DFT results

WMo4Si3 (I4/mcm), (101) surface, 6.6 Å film / r²SCAN / γ_surf 2.45 J/m²
Zr4Bi2Sb (I-42d), Sn at the Sb position, 1 of 4 replaced / HSE / DOS near E_F (about ±0.4 eV) 0.540 states/eV per atom
La2YNi2B2N3 (I4/mmm), (100) surface, 7.3 Å film / HISS / calculated VBM–CBM gap 0.00 eV
TaIr4Al5 (P4/mmm), (101) surface, 8.7 Å film / GGA-PBEsol / calculated VBM–CBM gap 0.00 eV
Ra2NaAg3Si2S8 (P2) / HSE12s / median photon energy hν for optical transitions 7.333 eV
BaCo2N2, (101) thin film, with a thickness of about 8 Å, orientation given in the ordered crystal's own axes / WC / calculated VBM–CBM gap 0.00 eV
Hf2Ni (I4/mcm), Cu at the Ni position, 25% Cu-doped / OFR2 (remark: doubtful: the average over energy may be far from the value at the Fermi level itself, and can even change the other way) / DOS near E_F (about ±0.4 eV) 1.124 states/eV per atom
CaZn2Al2 (Cmme), Ge substituting for Al (5-fold site), 1 in 12 / r²SCAN / substitutional energy -0.55 eV
Ti4GaN2 (Cmcm), Ge at the Ga position, 1 of 6 replaced / GGA-PBEsol / substitutional energy -0.41 eV
Ta2Mo2S3Se5 (P3m1), neutral antisite S on the Mo sublattice (site 1 of 2), 36-atom simulation cell, with respect to the elemental phases / optB88-vdW (remark: doubtful: it includes the strain energy of another functional's geometry) / defect formation energy 5.13 eV
PrCd2(10-10) surface (P6/mmm), t_film = 8.8 Å / PBEsol+U+SOC / DOS near E_F (about ±0.2 eV) 1.436 states/eV per atom / maximum spin magnetic moment on a single atom 2.413 μ_B / maximum on-site orbital magnetic moment (absolute value) 0.258 μ_B
InS, Ge at the In position in a sheet, 1 of 18 replaced / r²SCAN / substitutional energy 1.93 eV
LuH2Br (R-3m) / PET-OMAD-S+D3(BJ) (machine-learned potential) / bulk modulus 56 GPa
LiCd2GaSe4 (I-42m) / PBEsol+U / directionally averaged hole effective mass (harmonic mean) 0.317 mₑ
Pd2AuSn (P4/mmm), Cd at the Sn position, 1 of 8 replaced / r²SCAN / unit-cell parameter a 4.161 Å / cell parameter along the c axis 3.874 Å / doped-site bond distance d_avg, averaged over the 12 nearest neighbours 2.890 Å / ΔV/V (per-atom volumes) -0.362 %
Pt2PdTe6 (P-31m) / r²SCAN / DOS near E_F (about ±0.4 eV) 0.364 states/eV per atom
ScTeSe4 (C2/m), 2D sheet, 1L / r²SCAN+rVV10 (remark: doubtful: it includes the strain energy of another functional's geometry) / heat of formation -0.64 eV per atom
Sn5Ge5Si2 (Pm), Sb at the Ge position (next to 2 Ge and 2 Sn), 1 of 10 replaced / r²SCAN+SOC (remark: doubtful: it includes the strain energy of another functional's geometry) / substitutional energy 0.44 eV
Li2WO4(IV), (100) surface, t_film = 9.8 Å / r²SCAN+D3(BJ) / γ_surf 0.61 J/m²
Hf3Zr2S6Te4 (Cm) / r²SCAN+D3(BJ) / heat of formation -1.51 eV per atom
YFeSi (P4/nmm), La at the Y position, 1 of 8 replaced / GGA-PBEsol / substitutional energy 0.40 eV
Ti5In2Sn(100) surface (I4/mmm), t_film = 10.3 Å / HSE / workfunction 4.22 eV
Zr3NbTe8 (R-3m) / rev-vdW-DF2 / DOS near E_F (about ±0.4 eV) 0.456 states/eV per atom
HfVGe(001) surface (P4/nmm), t_film = 14.4 Å / r²SCAN+SOC / γ_surf 2.36 J/m²